Simulation summary

Within r2SCAN (on a learned potential's structures, which DFT didn't relax again where its forces were small, with any size correction from that potential's own relaxations), beta-sodium vanadium trioxide (Pnma, No. 62) (ion: Na, by: vacancy, directions: 1) is found to have a sodium vacancy migration energy of 0.31 eV. Within r2SCAN (on a learned potential's structures, which DFT didn't relax again where its forces were small, with any size correction from that potential's own relaxations), antifluorite Na2S (Fm-3m) (ion: Na, by: vacancy, directions: 1) is found to have a sodium vacancy migration energy of 0.30 eV. cubic sodium wolframate (ion: Na, by: vacancy, directions: 1) was studied in r2SCAN (on a learned potential's structures, which DFT didn't relax again where its forces were small, with any size correction from that potential's own relaxations), where its sodium vacancy migration energy equals 0.61 eV.